Compound & Symmetry & System & Functional & Remark & Electron effective mass m* [m_0] \\
\hline
trigonal TiSSe & P3m1, trigonal & on the lattice of HfSSe & DFT (r2SCAN) & doubtful & 1.16 \\
CaCdB4H16 & Cmm2 & - & DFT-PBEsol & - & 1.02 \\